DFT results

Ca$_2$SnPbAsP (space group P4mm), (001) biaxial strain, ε = +3% by SCAN+rVV10 -> density of states within about 0.2 eV of the Fermi level 0.254 states/eV per atom
Pt4CoRhCu8 (space group P2/m) by PBEsol+DMFT -> computed band gap 0.00 eV
uranium silver silicide UAg$_2$Si$_2$ (space group P4/nmm) by PET-OMat-S (machine-learned potential) -> volume 19.0 Å³/atom
Sn2SSe, sheet by WC -> ionization energy 4.27 eV